decomposition of the HF adsorbate to F and H adatoms on iridium (211)
functional: harmonic transition-state theory on optB88-vdW//rev-vdW-DF2
remark: the same calculation in rev-vdW-DF2 missed its lab check on barriers
200 °C forward rate constant, log10(k/s⁻¹): 9.8
300 °C forward rate constant, log10(k/s⁻¹): 10.1
400 °C forward rate constant, log10(k/s⁻¹): 10.4
log10 of the reverse rate coefficient in s⁻¹ per surface site at 300 °C, for unit coverages of the reacting species: 3.5
log10 of the probability of reaction per surface impingement from the gas at 300 °C: -1.5

the reaction CH3CH2O* → CH3CHO* + H* on Ru(0001)
functional: harmonic transition-state theory on r2SCAN+rVV10//rev-vdW-DF2
remark: the same calculation in rev-vdW-DF2 missed its lab check on barriers
200 °C forward rate constant, log10(k/s⁻¹): 6.2
300 °C forward rate constant, log10(k/s⁻¹): 7.4
400 °C forward rate constant, log10(k/s⁻¹): 8.2
log10 of the reverse rate coefficient in s⁻¹ per surface site at 300 °C, for unit coverages of the reacting species: 6.4